DFT results

1. Cu4MnSi2S7 (C2): PBEsol+DMFT theoretical energy gap 1.9 eV
2. TaW6Ti (P4/mmm): PET-OMat-S (machine-learned potential) bulk elastic modulus 256 GPa
3. Pb2Si2CGe3 (Cmm2): HSE12 theoretical energy gap 0.0 eV
4. Sc2In2P3F3 (C2), +3% uniaxial strain along [010], other dimensions held: PBEsol theoretical smallest direct gap 0.503 eV